Simulation summary

| Formula | Case | Theory | Remark | Result |
|---|---|---|---|---|
| bare AlN(10-10) | ordered monolayer of the amine C12H27N (R-NH2 → RNH2*, R = dodecyl), 3.24 molecules per nm², 1 per cell | r2SCAN+rVV10 on rev-vdW-DF2 geometries | this kind of calculation missed its lab check; such changes were mostly too negative; protons moved, so the layer isn't quite the equation's product | ΔΦ (vacuum level shift, no band bending) -0.33 eV |
| a-InZnO (In:Zn = 5:1) | O atom (neighbours In at 2.05 Å (which has 5 O), In at 2.08 Å (5 O), In at 2.09 Å (5 O)), no defects, quench #4, broadening = 1 eV, energy calibrated to expt. ZnO peak | r2SCAN with a full core hole | such values missed their lab check; a learned potential made the glass | X-ray absorption onset E$_{onset}$ at the O K edge (0.25 Mb criterion) 531.53 eV; spectral centroid E$_{c}$ of the oxygen K-edge absorption in the range 528 to 548 eV 538.21 eV; oxygen K-edge absorption peak energy (1st of 2 peaks) 532.9 eV; E$_{peak}$ (O K-edge XAS, 2nd of 2 peaks) 535.9 eV |